* BuNH2 adsorbed on hydroxylated anatase TiO2(001), with 4.7 terminal OH per nm², molecular adsorbate, areal density 0.78 nm⁻²: HSE06-D3//r²SCAN+rVV10 (remark: not checked against measurements; the real surface's reconstruction is left out; at best metastable, as a reacted form is lower in r2SCAN+rVV10) adsorption energy E_ads (negative = exothermic) -1.29 eV
* amorphous multicomponent oxide with In, Ga and Zn cations in a mole ratio of 1:1:2, Zn atom (bonded to 4 O; 2.51 Å from the defect) at interstitial H (charge -1; as a hydroxyl; nearest metals Zn at 2.4 Å, Zn at 2.5 Å, Zn at 2.6 Å, In at 2.8 Å and Zn at 3.1 Å): r2SCAN (remark: not checked against measurements; a learned potential made the glass; it may ionize in a larger cell; metals trap two of the electrons, and in HSE06 such forms are almost never as stable as charge +1; without the cell's charged background, about 0.2 eV higher per unit of positive charge; with the core hole its sign may differ) Zn 1s binding energy shift in the initial-state approximation, relative to the Zn mean in the pristine film -0.27 eV, Zn 1s binding energy shift in the initial-state approximation, relative to the same atom without the defect -0.13 eV
* bare (100) face of TiN, reaction Ru(tmm)(CO)3 → Ru(tmm)(CO)2* + CO* (Ru(tmm)(CO)3 = tricarbonyl(trimethylenemethane)ruthenium) at a full inhibitor layer of ethanethiol (bound by EtSH → C2H5S* + ½ H2; 5.0 per nm²), less one molecule per cell,, 1.78 nm² periodic slab model: rev-vdW-DF2//r²SCAN+rVV10 (remark: not checked against measurements; a higher saddle may lie on the way; from a constrained structure, not a true saddle) E_TS relative to the separated reactants 1.44 eV, activation energy E_a referenced to the adsorbed state 2.28 eV, shift of the transition-state energy by the inhibitor, inhibited less uninhibited surface, each at its best site 1.74 eV
* amorphous SiO2 with a free OH density of 1.4 nm⁻², etch step (*O)2SiF2 + H2O(g) → (*O)SiF2(OH) + *OH (H2O breaking the Si-O back bond; once the site has reacted with 1 HF), central Si with r(Si–F) = 1.58, 1.58 Å and r(Si–O) = 1.59, 1.60 Å before reaction, scissile bond 1.60 Å, A_cell = 1.45 nm²: transition-state theory on HSE06-D3(BJ)//r²SCAN+rVV10 with a CCSD(T) cluster correction (remark: r2SCAN+rVV10 missed its lab check on barriers; one patch of a glass that a learned potential made; one site of one small amorphous model; the surface is metastable, as it has a lower form) log10 reaction rate (s⁻¹ per free site, from gas, 1 Torr, 25 °C) -12.0, log10 reaction rate (s⁻¹ per free site, from gas, 1 Torr, 250 °C) -6.0, log10 reaction rate (s⁻¹ per free site, from gas, 1 Torr, 600 °C) -2.7, base-10 logarithm of the first-order rate constant in s⁻¹ for reaction of the adsorbed reactant at 25 °C -7.2, base-10 logarithm of the first-order rate constant in s⁻¹ for reaction of the adsorbed reactant at 250 °C 0.8, base-10 logarithm of the first-order rate constant in s⁻¹ for reaction of the adsorbed reactant at 600 °C 5.0
* monoclinic gallia, As_O center, three-coordinate oxygen site (two Ga_tet neighbors), defect charge -1, As relaxed off-center, electron–phonon scattering not included, 1 × 10²⁰ defects per cm³: r²SCAN + T-matrix and Boltzmann transport (remark: this method missed its lab check on dopants that give free carriers; the defect's scattering is probably a little low; the longest shear waves are probably too slow) ⟨τ_ph-def⁻¹⟩ at 1 THz (IFC perturbation only) 1.4 ns⁻¹
* amorphous MoO3 with 4.1 OH per nm² (a model of molybdenum's native oxide), inhibitor layer of butanethiol (bound by BuSH + OH* → C4H9S* + H2O), 1.46 nm² cell: optB88-vdW//r²SCAN+rVV10 (remark: r2SCAN+rVV10 missed its lab check on layers' densities and losses; one patch of a glass that a learned potential made; the full layer is unfavourable at 200 °C and 100 Pa; this layer may not form) saturation coverage, until sites run out or further molecules gain over 0.5 eV less than the first 4.1 molecules per nm²
* the aqueous cleavage of the Si-H bond of Si(OSiH3)3-H (a cluster model of silicon's native oxide) by H3PO4, 3 further explicit waters, etchant at 1 mol/L, associative path: r²SCAN-D4/SMD//B3LYP-D4 (remark: this method missed its lab check) overall free-energy barrier ΔG‡ (25 °C, largest climb from the reactants or any earlier minimum) 87.0 kJ mol⁻¹, log10 of the Eyring rate constant per bond (s⁻¹) at 25 °C and 1 M etchant -2.4
* clean monoclinic HfO2(-111) surface, O atom (bonded to C; 5.3 Å above the adsorbate-free surface's top heavy atom) of intact adsorbed Mo(CO)6, surface coverage 0.76 nm⁻²: r²SCAN ΔSCF on r²SCAN+rVV10 geometries (remark: not checked against measurements) core-level O 1s binding-energy shift (relative to O bonded to C in gaseous hexacarbonylmolybdenum) -1.90 eV, initial-state part of the O 1s shift (relative to O bonded to C in gaseous hexacarbonylmolybdenum) -0.86 eV, final-state (screening) part of the O 1s shift (relative to O bonded to C in gaseous hexacarbonylmolybdenum) -1.04 eV
* Ni(cyclo[CCHCHCHCH]) adsorbed on Al/Ni-terminated NiAl(110) precovered with 3.2 I per nm², periodic surface cell of 0.94 square nanometres: rev-vdW-DF2 (remark: this method missed its lab check on clean surfaces; it binds differently on the clean surface) change in adsorption energy relative to the clean surface (positive = weaker binding) -0.26 eV
* β-ZrF4(100) surface, ligand transfer F* + Si(CH3)4 → CH3* + SiF(CH3)3, which hands CH3 to a top Zr atom (originally bonded to 6 F), in-plane supercell area: 1.54 nm2: r²SCAN+rVV10 (remark: not checked against measurements) E_ads before reaction (negative = bound) -0.54 eV, ΔE_rxn (separated reactants → separated products) 0.72 eV, energy change from the separated reactants to the products as adsorbed, desorption not included -0.27 eV, product desorption energy 0.99 eV
* amorphous multicomponent oxide with In, Ga and Zn cations in a mole ratio of 1:2:1, Zn atom (bonded to 4 O; 2.58 Å from the defect) at an O vacancy holding two H (charge +2; as one H on metal and a hydroxyl; the missing O was bonded to 2 In, 1 Ga and 1 Zn; nearest metals Zn at 2.0 Å, Ga at 2.1 Å, In at 2.5 Å, In at 2.9 Å and Ga at 3.2 Å): HSE06 on r²SCAN geometries (remark: such values missed their lab check; a learned potential made the glass) QCC C_Q for Zn-67 -22.9 MHz
* [Ta(C7H3NO4)(OH)3(H2O)]⁰(aq), pentagonal bipyramidal, singlet, ligand bound by 2 carboxyl O and 1 ring N; ligand, in any protonation state: dipicolinate: ωB97M-V/SMD//B3LYP-D4 with 12 explicit outer waters total IAO charge on the outer water molecules 0.12 e
* amorphous SiN:H network in which H makes up 20% of the atoms (Si44N62H26 cell), reaction Si-H + HF → Si-F + H2 of one molecule with one Si-H bond, scissile bond 1.48 Å, one site picked for a low-lying TS, Si reaction center bound to H (1.48 Å), N (1.71 Å), N (1.76 Å) and N (1.79 Å), departing H bound to 1 Si: PBE0-D3(BJ) on r²SCAN+rVV10 geometries (remark: barely checked against measurements; the glass is a bond-switching model; other bonds change too; probably about 0.2 eV too low, to judge by coupled cluster on molecules; the highest of 2 saddles; a higher saddle may lie on the way) TS energy (relative to the isolated molecule and bare glass) 1.08 eV, E_a (from the molecule's lowest state next to the bond) 1.93 eV
* 4H-silicon carbide, V_Si center, 4H polytype, charge -3, spin 1/2, on the quasi-cubic site of Si, about Cs symmetry, nucleus: Si with 4 C at 1.83 to 1.91 Å, 1.83 Å from the atom with the most spin, mean of 2 alike: r²SCAN on HSE06 geometries (remark: the isotropic part lacks core polarization) A_iso(²⁹Si) 30.9 MHz, ²⁹Si dipolar hyperfine coupling T (A∥ = a_iso + 2T) 0.62 MHz
* amorphous Ga-Zn-O with Ga:Zn = 1:1, O atom (bonded to 1 Ga and 2 Zn; 2.88 Å from the defect) at an O vacancy holding one H (charge +1; as H on metal; the missing O was bonded to 2 Ga and 2 Zn; nearest metals Zn at 1.8 Å, Zn at 2.0 Å, Ga at 2.5 Å, Zn at 3.0 Å and Ga at 3.0 Å): r2SCAN (remark: such values missed their lab check; a learned potential made the glass) oxygen-17 quadrupolar coupling C_Q 5.11 MHz, EFG asymmetry parameter η 0.51
* hydrogenated amorphous carbon (a-C:H, 36 at.% H, C96H54 cell), one triplet O2 molecule, bottleneck of a single cell, C21 ring, center 1.44 Å from nearest unperturbed host atom, min. contact O–H 1.94 Å: r²SCAN+rVV10 (remark: not checked against measurements; the glass is a bond-switching model; the search can miss sites where the gas takes an electron or reacts; another electronic state may be lower) diffusion barrier (highest point on the lowest-barrier path through the glass, relative to the lowest-energy site) 1.31 eV
* surface step CH3C(CH2)CH3* + O* → CH3C(CH2)CH2* + OH* on the (321) face of molybdenum: r²SCAN+rVV10//rev-vdW-DF2 (remark: not checked against measurements) reaction energy E_rxn, non-interacting separate adsorbates -0.19 eV
* one Ir atom on suspended single-layer 1H-WS2 with a vacancy cluster of one W plus three nearest-neighbour S atoms, cut from the top face: r²SCAN+rVV10 (remark: not checked against measurements; the atom falls into the opening, which then holds it; leaving the opening costs more) out-of-plane diffusion barrier across the sheet from the top side, from the landing site 0.00 eV, penetration barrier from below, relative to the landing site 0.00 eV
* amorphous InGaZnO4 of low density (5.53 g/cm³), In atom (bonded to 5 O; to 4 O without the defect; 2.72 Å from the defect) at an O vacancy holding one H (charge -1; as H on metal; the missing O was bonded to 4 In; nearest metals In at 1.9 Å, In at 2.0 Å, In at 2.5 Å, In at 2.7 Å and Ga at 3.6 Å): r2SCAN (remark: such values missed their lab check, which had only other elements; a learned potential made the glass; metals trap two of the electrons, and in HSE06 such forms are almost never as stable as charge +1; includes a lasting rearrangement of the glass; the sign means little, as η is near 1) ¹¹⁵In quadrupole coupling C_Q (eQV_zz/h) 171 MHz, EFG asymmetry parameter η 0.90
* amorphous multicomponent oxide with In, Ga and Zn cations in a mole ratio of 2:1:1, O atom (bonded to 2 In and 1 Zn; 3.82 Å from the defect) at an O vacancy holding one H (charge +1; as H on metal; the missing O was bonded to 2 In, 1 Ga and 1 Zn; nearest metals In at 2.1 Å, Zn at 2.2 Å, In at 2.2 Å, Ga at 2.5 Å and Zn at 3.0 Å): HSE06 on r²SCAN geometries (remark: such values missed their lab check; a learned potential made the glass) oxygen-17 quadrupolar coupling C_Q 5.23 MHz
* gaseous Mo(O)HBr3: PBE0-D3(BJ) central-atom-to-ligand Mo-O distance 1.641 Å, central-atom-to-ligand Mo-H distance 1.660 Å, central-atom-to-ligand Mo-Br distance 2.418 Å, IAO atomic charge at the Mo center 1.22 e, Q_Bader of the central Mo 2.06 e
* reaction [Ga(OH)3(H2O)2](aq) ⇌ [Ga(OH)4]⁻(aq) + H2O + H⁺(aq): LC-ωPBE-D3(BJ)/SMD//B3LYP-D4 with no outer waters and a literature proton hydration energy (remark: the same calculation in ωB97M-V/SMD missed its lab check; the method's mean absolute error on like measurements is 4.1 log units) −log₁₀ K_a (T = 25 °C) 2.6
* gaseous SbH2Et, name: ethyldihydridoantimony: binary-encounter-Bethe (BEB) theory on Hartree-Fock orbitals with an ωB97M-V threshold (remark: not checked against measurements) total ionization cross section at an incident electron energy of 70 eV 11.0 Å², total ionization cross section at an incident electron energy of 100 eV 10.4 Å², total ionization cross section at an incident electron energy of 200 eV 7.80 Å², total ionization cross section at an incident electron energy of 500 eV 4.40 Å², total ionization cross section at an incident electron energy of 1000 eV 2.62 Å²
* a Ge dangling bond (backed by two Si and one Ge) near the interface of SiO2 on relaxed Si0.5Ge0.5(001), 0.9 Å into the Si0.5Ge0.5 from interface 1, total charge 0, reaction: Ge• + HF → Ge-F + H: RPBE (remark: one path at one site in one model; the released atom ends up bonded, not free; not checked against measurements) activation barrier in the forward direction 1.15 eV
* gas-phase reaction Hf(NEt2)4 + NH3 → Hf(NH2)(NEt2)3 + HNEt2: transition-state theory on PBE0-D3(BJ) (remark: not checked against measurements; the barrier from the reactants' complex may be much higher) lg(k′/s⁻¹) at 200 °C and 100 Pa coreactant partial pressure, pseudo-first-order 0.0, lg(k′/s⁻¹) at 300 °C and 100 Pa coreactant partial pressure, pseudo-first-order 0.4, lg(k′/s⁻¹) at 400 °C and 100 Pa coreactant partial pressure, pseudo-first-order 0.6
* water-solvated anion C6H4NO2⁻, singlet; ligand, in any protonation state: picolinate: ωB97M-V/SMD//B3LYP-D4 with no outer waters highest occupied molecular orbital (HOMO) energy -9.471 eV, LUMO energy (may be a diffuse state) 0.878 eV, continuum solvation energy -305.9 kJ mol⁻¹, dipole moment μ about the centre of mass 15.02 D
* In3Lu5 (P6_3/mcm, No. 193), structure optimized with r2SCAN: HSE06 + Boltzmann transport with a constant mean free path (remark: not checked against measurements; a lower, magnetic state may exist) orbital MR (B ⊥ I, Bλ = 100 T nm, three-axis average) 3.9 %, orbital MR (B ⊥ I, Bλ = 1000 T nm, three-axis average) 99 %, orbital LMR at B × MFP = 100 T nm (mean of three axes) 1.8 %, orbital LMR at B × MFP = 1000 T nm (mean of three axes) 28 %
* O vacancy near the monoclinic-HfO2(001)/amorphous-SiO2 interface, 2.2 Å into the amorphous SiO2 from interface 1, total charge 0, reaction: among the atoms of Si-Si + a free H atom, a step that breaks Si-Si and Si-O and forms Si-H: RPBE (remark: one path at one site in one model; the start is hardly a minimum; not checked against measurements) energy of the initial state relative to the neutral site alone and a free H atom 0.01 eV
* the gas-phase dissociative ionization e⁻ + GeH(OH)2 → GeH(OH) + OH⁺ + 2 e⁻: r²SCAN-D4//ωB97X-D3(BJ) (remark: not checked against measurements) thermodynamic threshold (T = 0 K) 15.86 eV
* gas-phase ion-pair dissociation e⁻ + GaF(OH)2 → Ga(OH)2⁺ + F⁻ + e⁻: B2GP-PLYP-D3(BJ)//ωB97X-D3(BJ) (remark: not checked against measurements) thermodynamic threshold (T = 0 K) 9.74 eV
* wurtzite-structure GaN with 41.7% of its cation sites occupied by In, stress-free, Ga28In20N48 SQS supercell, one configuration: r²SCAN+rVV10 (remark: this method missed its lab check) ε_xx^∞ (x ⊥ c) 6.39, out-of-plane optical dielectric constant (parallel to c) 6.60
* Nb at the Cu/β-Si3N4 coincidence phase boundary, (111) plane of Cu against (0001) plane of β-Si3N4, solute coverage 1 atom per 0.50 nm², 9:1 coincidence cell, 0° rotation, Si3N4 strained -0.3% and -0.3%: RPBE (remark: the same calculation in r2SCAN missed its lab check; an idealized interface, with no sites tried inside the Si3N4; the conductor would break within itself first; the fracture surfaces are metastable; includes a transfer of charge that parted faces wouldn't have) Δ(2γ_int) per solute atom in the Rice-Wang model, solute on the Si3N4 fracture surface (negative = embrittling) -0.24 eV